Simulation summary

According to GGA-PBEsol, a neutral missing As atom (VAs) in aluminum arsenide (Cmc2_1) (-1% biaxial strain in the (10-10) plane, 32-atom supercell) has an average outward movement of the atoms coordinating the defect site of -0.323 Å and a largest atomic shift in the host crystal of 0.505 Å.

At the GGA-PBE level, a neutral missing Be atom (VBe) (12-fold site) in Be4CuAl (Cm) (-4.5% biaxial strain in the (110) plane, 36-atom supercell) shows an average outward movement of the atoms coordinating the defect site of -0.014 Å and a largest atomic shift in the host crystal of 0.099 Å.

At the rev-vdW-DF2 level, neutral Bi on the Sn site (BiSn) in SnBiSbTe4 (R3m) (28 atoms per supercell) shows an average outward movement of the atoms coordinating the defect site of 0.013 Å and a largest atomic shift in the host crystal of 0.079 Å.

According to GGA-PBE, a neutral missing N atom (Va_N) in VMoN2 (P-3m1) (36 atoms per supercell) has an average outward movement of the atoms coordinating the defect site of 0.049 Å and a largest atomic shift in the host crystal of 0.089 Å.

According to GGA-PBE, a neutral N vacancy in willemite-II Si3N4 (I-43d) (28-atom cell) has an average outward movement of the atoms coordinating the defect site of -0.059 Å and a largest atomic shift in the host crystal of 0.079 Å.

At the rVV10 level, neutral Se on the Mo site (SeMo) in ordered W0.5Mo0.5SSe (P3m1) (-1.5% biaxial strain in the (0001) plane, 24-atom supercell) shows an average outward movement of the atoms coordinating the defect site of 0.167 Å and a largest atomic shift in the host crystal of 0.241 Å.

According to GGA-PBEsol, neutral P on the As site (PAs) in NbAsP (C2/m) (36 atoms per supercell) has an average outward movement of the atoms coordinating the defect site of -0.011 Å and a largest atomic shift in the host crystal of 0.048 Å.

According to GGA-PBE, neutral In on the Ga site (InGa) in ordered In0.5Ga0.25Al0.25P (P-42m) (32 atoms per supercell) has an average outward movement of the atoms coordinating the defect site of 0.144 Å and a largest atomic shift in the host crystal of 0.144 Å.

At the GGA-PBE level, a neutral missing Pt atom (VPt) in PtPdGe2 (Pmn2_1) (32 atoms per supercell) shows an average outward movement of the atoms coordinating the defect site of -0.066 Å and a largest atomic shift in the host crystal of 0.170 Å.

At the GGA-PBEsol level, neutral Nb on the Sn site (NbSn) in Nb2CSn MAX phase (32 atoms per supercell) shows an average outward movement of the atoms coordinating the defect site of -0.006 Å and a largest atomic shift in the host crystal of 0.036 Å.

At the r²SCAN level, a neutral As vacancy in Nb2CAs MAX phase (P63/mmc) (32-atom cell) shows an average outward movement of the atoms coordinating the defect site of 0.027 Å and a largest atomic shift in the host crystal of 0.040 Å.

At the GGA-PBEsol level, a neutral missing Sn atom (VSn) in magnesium tin nitride (P-6m2) (32 atoms per supercell) shows an average outward movement of the atoms coordinating the defect site of 0.103 Å and a largest atomic shift in the host crystal of 0.146 Å.

According to GGA-PBEsol, a neutral missing Ge atom (VGe) (site 1 of 3) in Ge5C (I-4m2) (30 atoms per supercell) has an average outward movement of the atoms coordinating the defect site of -0.448 Å and a largest atomic shift in the host crystal of 0.526 Å.

According to GGA-PBE, a neutral missing S atom (VS) (next to 1 Hf, 1 Sn and 1 Zr) in HfZr2SnS8 (C2/m) (24 atoms per supercell) has an average outward movement of the atoms coordinating the defect site of 0.194 Å and a largest atomic shift in the host crystal of 0.437 Å.

According to GGA-PBEsol, a neutral Li vacancy (site 1 of 2) in Li2TaNbO6 (R3) (40-atom cell) has an average outward movement of the atoms coordinating the defect site of 0.104 Å and a largest atomic shift in the host crystal of 0.128 Å.

At the GGA-PBEsol level, neutral Mo on the As site (MoAs) (6-fold site) in MoPAs (Cm) (36 atoms per supercell) shows an average outward movement of the atoms coordinating the defect site of 0.000 Å and a largest atomic shift in the host crystal of 0.090 Å.

At the r²SCAN+D3(BJ) level, a neutral Mo vacancy (site 3 of 4) in Mo4SSe7 (P3m1) (36-atom cell) shows an average outward movement of the atoms coordinating the defect site of 0.000 Å and a largest atomic shift in the host crystal of 0.025 Å.

At the PBE+D3(BJ) level, neutral Sn on the Te site (SnTe) (next to 3 Sn) in ZrSnS2Te2 (P3m1) (24 atoms per supercell) shows an average outward movement of the atoms coordinating the defect site of 0.056 Å and a largest atomic shift in the host crystal of 0.533 Å.

According to r²SCAN+D3(BJ), a neutral missing Se atom (VSe) (site 3 of 3) in ordered Hf0.5Zr0.5Se1.5Te0.5 (P3m1) (24 atoms per supercell) has an average outward movement of the atoms coordinating the defect site of 0.055 Å and a largest atomic shift in the host crystal of 0.056 Å.

At the r²SCAN level, a neutral missing O atom (VO) (site 8 of 10) in ordered Ta1.5Nb0.5O5 (Pm) (28 atoms per supercell) shows an average outward movement of the atoms coordinating the defect site of 0.761 Å and a largest atomic shift in the host crystal of 1.154 Å.

According to GGA-PBEsol, a neutral single vacancy (VAu) in gold (Fm-3m) (27 atoms per supercell) has an average outward movement of the atoms coordinating the defect site of -0.050 Å and a largest atomic shift in the host crystal of 0.050 Å.

At the GGA-PBE level, neutral Co on the Ti site (CoTi) in TiCoGe2Si2 (R3m) (24 atoms per supercell) shows an average outward movement of the atoms coordinating the defect site of -0.040 Å and a largest atomic shift in the host crystal of 0.116 Å.

According to rev-vdW-DF2, a neutral Mo-on-Se antisite in Mo2SeTe3 (P3m1) (24-atom cell) has an average outward movement of the atoms coordinating the defect site of -0.135 Å and a largest atomic shift in the host crystal of 0.139 Å.

According to GGA-PBEsol, neutral Au on the P site (AuP) in Li2AuP (P-3m1) (biaxial ε_∥ = +1.2%, (0001) plane in the ordered lattice's basis, cell size 72 atoms) has an average outward movement of the atoms coordinating the defect site of 0.058 Å and a largest atomic shift in the host crystal of 0.217 Å.